| crystal | symmetry | theory | result |
|---|---|---|---|
| Ag<sub>3</sub>VSe<sub>4</sub> | P-43m | r2SCAN+rVV10 | stiffness matrix element C<sub>11</sub> 45.0 GPa; stiffness matrix element C<sub>12</sub> 13.6 GPa; stiffness matrix element C<sub>44</sub> 4.5 GPa |
| Y3PdPtAgIn3 | P-6 | r²SCAN | average Bader volume per Y atom 15.8 Å3; average Bader volume per Pd atom 26.7 Å3; average Bader volume per Pt atom 29.1 Å3; average Bader volume per Ag atom 22.6 Å3; average Bader volume per In atom 24.4 Å3 |